Simulation summary

Within DFT-PBE, orthorhombic MgPb (Pmma) (+1% strain applied along the [010] axis) is found to have an atomic volume of 27 Å3/atom.
orthorhombic PbGe2Se3 (Immm) was studied in DFT-r2SCAN, where its atomic volume equals 25 Å3/atom.